ωB97X-D3(BJ) run on gas-phase protonolysis TS for W(CH3)5F + HF → W(CH3)4F2 + CH4, reaction path with 2S+1 = 1 finished: r(W–C) for the bond being broken = 2.36 angstrom, breaking-bond W-C MBO = 0.72, r(H–F) for the bond being broken = 1.11 angstrom, breaking-bond H-F MBO = 0.51, length of the developing tungsten–fluorine bond = 2.27 angstrom, BO_Mayer(W–F) of the forming bond = 0.38